Computed values

r2SCAN meta-GGA run on Ag2Ta (P6_422) finished: E_f = 0.6 eV/atom
rev-vdW-DF2 run on Sn2Te6Zr (P-3m1) finished: E_f = -0.4 eV/atom